DFT results

[r2SCAN+rVV10] SrIn4 in I4/mmm: formation enthalpy = -0.40 eV atom⁻¹